DFT results

## interstitial Rh atom in a-SiOₓ (x = 1.75), for q = 0, averaged over cells with only the lowest-energy site of each counted
DFT-r2SCAN results
remark: this method missed its lab check; the glass is a bond-switching model
NN distance around Rh: 2.16 Å